DFT results

TiIrPt$_2$ (space group #123) was studied in GGA-PBEsol, where its cell volume per atom equals 14.5 Å3/atom.

LiAg$_2$Sc$_3$O$_6$ (space group #12) was studied in GGA-PBEsol, where its cell volume per atom equals 13.3 Å3/atom.

Within HSE06+D3, gamma-InSe (space group R3m) (-1% uniaxial strain along [1-100]) is found to have a cell volume per atom of 29.9 Å3/atom.

Within r²SCAN, CuAgCdGeS$_2$Te$_2$ (space group #1) is found to have a cell volume per atom of 25.4 Å3/atom.